Calculated properties

Formula; Symmetry; Functional; Result
CaLa3Te4; P63/mmc; DFT-PBEsol; "elastic constant C33 75.97 GPa; elastic constant C44 34.61 GPa; ν (Hill average) 0.333"
Co2Cu2Al; R-3m, rhombohedral; DFT-PBEsol; "elastic constant C33 374.0 GPa; elastic constant C44 71.33 GPa; ν (Hill average) 0.303; longitudinal sound velocity v_l (polycrystalline) 6.105 km/s; isotropic aggregate V_S 3.243 km/s; θ_D from elastic constants 482.3 K"
La2Ni3AlGe4; P-4m2; DFT-PBEsol; "elastic constant C33 168.6 GPa; elastic constant C44 61.34 GPa; ν (Hill average) 0.299"
Ag3Te2; P-421m, tetragonal; DFT-PBEsol; "elastic constant C33 83.92 GPa; elastic constant C44 10.26 GPa; ν (Hill average) 0.409; longitudinal sound velocity v_l (polycrystalline) 3.004 km/s; isotropic aggregate V_S 1.178 km/s; θ_D from elastic constants 135.9 K"
Ca4Pt3Ag; R-3m, rhombohedral; DFT-PBEsol; "elastic constant C33 120.9 GPa; elastic constant C44 27.24 GPa; ν (Hill average) 0.312; longitudinal sound velocity v_l (polycrystalline) 3.626 km/s; isotropic aggregate V_S 1.895 km/s; θ_D from elastic constants 228.7 K"
Pd5Sn; R32; DFT-r2SCAN; "elastic constant C33 267.8 GPa; elastic constant C44 35.23 GPa; ν (Hill average) 0.381; longitudinal sound velocity v_l (polycrystalline) 4.495 km/s; isotropic aggregate V_S 1.974 km/s; θ_D from elastic constants 265.4 K"
BaSr3Pd; I4mm, tetragonal; DFT-PBEsol; "elastic constant C33 21.72 GPa; elastic constant C44 9.53 GPa; ν (Hill average) 0.229; longitudinal sound velocity v_l (polycrystalline) 2.804 km/s; isotropic aggregate V_S 1.663 km/s; θ_D from elastic constants 154.3 K"
Pd7Cu2; P-31m, trigonal; DFT-PBEsol; "elastic constant C33 311.8 GPa; elastic constant C44 50.95 GPa; ν (Hill average) 0.361"
Co4PtAl5; P4/mmm, tetragonal; DFT-r2SCAN; "elastic constant C33 292.4 GPa; elastic constant C44 134.4 GPa; ν (Hill average) 0.248; longitudinal sound velocity v_l (polycrystalline) 6.770 km/s; isotropic aggregate V_S 3.921 km/s; θ_D from elastic constants 567.6 K"
Ba6Pd2Zn; P-31m, trigonal; DFT-PBEsol; "elastic constant C33 25.87 GPa; elastic constant C44 8.87 GPa; ν (Hill average) 0.294; longitudinal sound velocity v_l (polycrystalline) 2.485 km/s; isotropic aggregate V_S 1.341 km/s; θ_D from elastic constants 125.9 K"
Ir3CuZn4; I4/mmm; DFT-PBEsol; "elastic constant C33 251.5 GPa; elastic constant C44 119.2 GPa; ν (Hill average) 0.342"
ScRu3Sn2; P-3m1, trigonal; DFT-PBEsol; "elastic constant C33 334.9 GPa; elastic constant C44 98.62 GPa; ν (Hill average) 0.278; longitudinal sound velocity v_l (polycrystalline) 5.691 km/s; isotropic aggregate V_S 3.157 km/s; θ_D from elastic constants 415.5 K"
CaMg2Au3; P4/mmm, tetragonal; DFT-r2SCAN; "elastic constant C33 133.4 GPa; elastic constant C44 38.25 GPa; ν (Hill average) 0.304; longitudinal sound velocity v_l (polycrystalline) 3.560 km/s; isotropic aggregate V_S 1.890 km/s; θ_D from elastic constants 234.0 K"
B82-Zr2Al; P63/mmc; rev-vdW-DF2; "elastic constant C33 194.5 GPa; elastic constant C44 55.08 GPa; ν (Hill average) 0.281; longitudinal sound velocity v_l (polycrystalline) 5.596 km/s; isotropic aggregate V_S 3.087 km/s; θ_D from elastic constants 373.6 K"
SrCa4Mg; P4/mmm, tetragonal; DFT-PBEsol; "elastic constant C33 21.66 GPa; elastic constant C44 14.15 GPa; ν (Hill average) 0.280; longitudinal sound velocity v_l (polycrystalline) 4.018 km/s; isotropic aggregate V_S 2.220 km/s; θ_D from elastic constants 217.0 K"
Ir2PtAl3; P4/mmm, tetragonal; DFT-r2SCAN; "elastic constant C33 276.6 GPa; elastic constant C44 109.4 GPa; ν (Hill average) 0.308; longitudinal sound velocity v_l (polycrystalline) 5.264 km/s; isotropic aggregate V_S 2.775 km/s; θ_D from elastic constants 385.0 K"
RhCu2Al3; P-3m1, trigonal; DFT-PBEsol; "elastic constant C33 309.8 GPa; elastic constant C44 53.50 GPa; ν (Hill average) 0.320; longitudinal sound velocity v_l (polycrystalline) 6.082 km/s; isotropic aggregate V_S 3.131 km/s; θ_D from elastic constants 444.1 K"
Ca6ZnAl; I4/mmm; DFT-PBEsol; "elastic constant C33 33.19 GPa; elastic constant C44 20.82 GPa; ν (Hill average) 0.236; longitudinal sound velocity v_l (polycrystalline) 4.628 km/s; isotropic aggregate V_S 2.721 km/s; θ_D from elastic constants 282.0 K"
Ge6SnSe8; R-3, rhombohedral; rVV10; "elastic constant C33 30.94 GPa; elastic constant C44 4.84 GPa; ν (Hill average) 0.325"
Sr2LaAg6; P6/mmm; DFT-PBEsol; "elastic constant C33 49.28 GPa; elastic constant C44 20.45 GPa; ν (Hill average) 0.338; longitudinal sound velocity v_l (polycrystalline) 3.244 km/s; isotropic aggregate V_S 1.604 km/s; θ_D from elastic constants 183.8 K"
La4In3; R-3; DFT-PBEsol; "elastic constant C33 95.64 GPa; elastic constant C44 12.93 GPa; ν (Hill average) 0.338; longitudinal sound velocity v_l (polycrystalline) 3.194 km/s; isotropic aggregate V_S 1.580 km/s; θ_D from elastic constants 170.6 K"
BaLa2Co; P-3m1, trigonal; DFT-r2SCAN; "elastic constant C33 28.91 GPa; elastic constant C44 5.13 GPa; ν (Hill average) 0.351; longitudinal sound velocity v_l (polycrystalline) 2.381 km/s; isotropic aggregate V_S 1.140 km/s; θ_D from elastic constants 114.6 K"
Ti6CoSe2; P-62m, hexagonal; DFT-PBEsol; "elastic constant C33 240.1 GPa; elastic constant C44 91.31 GPa; ν (Hill average) 0.268; longitudinal sound velocity v_l (polycrystalline) 6.475 km/s; isotropic aggregate V_S 3.644 km/s; θ_D from elastic constants 489.3 K"
Ta3V8Au; P3m1, trigonal; DFT-PBEsol; "elastic constant C33 304.2 GPa; elastic constant C44 66.06 GPa; ν (Hill average) 0.340"
NbW3Al2N6; R3; DFT-PBEsol; "elastic constant C33 521.2 GPa; elastic constant C44 15.66 GPa; ν (Hill average) 0.415"
Zr6FeAs2; P-62m, hexagonal; DFT-PBEsol; "elastic constant C33 194.4 GPa; elastic constant C44 78.25 GPa; ν (Hill average) 0.290; longitudinal sound velocity v_l (polycrystalline) 5.476 km/s; isotropic aggregate V_S 2.976 km/s; θ_D from elastic constants 372.3 K"
CsRbInBiI6; R3; DFT-PBEsol; "elastic constant C33 12.11 GPa; elastic constant C44 7.95 GPa; Γ-point frequency of the computational cell's topmost phonon branch 108.6 cm^-1; ΔH_mix relative to Cs2InBiI6 (R3) and Rb2InBiI6 (R3) 1.162 meV/atom; ν (Hill average) 0.347; longitudinal sound velocity v_l (polycrystalline) 2.006 km/s"
ordered Zr0.8Ti0.2In; P4/mmm, tetragonal; DFT-PBEsol; "elastic constant C33 147.2 GPa; elastic constant C44 87.18 GPa; ν (Hill average) 0.282; longitudinal sound velocity v_l (polycrystalline) 4.720 km/s; isotropic aggregate V_S 2.601 km/s; θ_D from elastic constants 314.4 K"
Sc4TiAs5; I4/m, tetragonal; DFT-PBEsol; "elastic constant C33 231.1 GPa; elastic constant C44 43.37 GPa; ν (Hill average) 0.245; longitudinal sound velocity v_l (polycrystalline) 5.872 km/s; isotropic aggregate V_S 3.410 km/s; θ_D from elastic constants 421.6 K"
Hf2VGe2; P4/mbm, tetragonal; DFT-PBEsol; "elastic constant C33 245.7 GPa; elastic constant C44 128.0 GPa; Γ-point frequency of the computational cell's topmost phonon branch 290.5 cm^-1; ν (Hill average) 0.241; longitudinal sound velocity v_l (polycrystalline) 5.161 km/s; isotropic aggregate V_S 3.016 km/s"
Sr3NiAl3Ge2; P-62m, hexagonal; DFT-PBEsol; "elastic constant C33 114.7 GPa; elastic constant C44 56.57 GPa; ν (Hill average) 0.240"
ScZrTiAl; P4/nmm, tetragonal; DFT-PBEsol; "elastic constant C33 141.1 GPa; elastic constant C44 55.25 GPa; ν (Hill average) 0.273; longitudinal sound velocity v_l (polycrystalline) 5.854 km/s; isotropic aggregate V_S 3.272 km/s; θ_D from elastic constants 406.3 K"